First-principles data

crystal, symmetry, case, method, strain energy per atom [meV/atom], average in-plane stress (tensile positive) [GPa]
rutile TiO2, P42/mnm, "-3% biaxial strain in the (001) plane, other dimensions held", PET-OMat-S+D3(BJ) (machine-learned potential), 29.21, -16.30